First-principles data

DFT-PBEsol predicts that a neutral Zr vacancy (site 2 of 2) in Zr2GeSiO8 (I-4) (24-atom cell, from the pure elements) has a formation energy of 17.18 eV.
SevenNet-l3i5 (machine-learned potential) gives the (110) surface plane of orthorhombic ordered Ge0.5Si0.5O2 (#20) (10.2-Å-thick slab) a surface energy of 1.02 J/m2.
rVV10 predicts that an atomically thin sheet of trigonal MoSeTe (#164) (1 ML) (remark: doubtful) has an electron affinity of 3.53 eV.
DFT-PBEsol gives a neutral Nb vacancy defect (VNb) in rhombohedral ordered LiTa0.5Nb0.5O3 (#146) (supercell of 40 atoms) a computed widest gap near the Fermi level of 2.182 eV and a computed gap between filled and empty levels of 0.000 eV.